DFT results

r²SCAN+D4 predicts that Cu3AsSe4 in P-43m has a N(E) within ~0.4 eV of E_F of 0.419 states/eV per atom.
r²SCAN predicts that a neutral vacant Ge site (Va_Ge) (site 3 of 3) in HfMn6Ge6 in P6/mmm (39-atom supercell) has a N(E) within ~0.4 eV of E_F of 0.407 states/eV per atom, a degree of spin polarisation around E_F of -15.03 %, a total spin magnetic moment of the cell of 40.61 Bohr magnetons and a largest atomic spin magnetic moment of 2.583 Bohr magnetons.